formula & space group & system & functional & remark & CBM effective mass [m₀] \\
\hline
C4H10F4GeS2 & P21/c & - & r2SCAN+rVV10 & doubtful & 3.36 \\
SrMoO4 & I41/a & 16 GPa & HSE06 & - & 2.83 \\
BaLaNO & Pca21 & - & PBEsol & - & 0.42 \\
C5H10N2Te2 & C2/c & 4 GPa & r2SCAN+D3(BJ) & - & 1.18 \\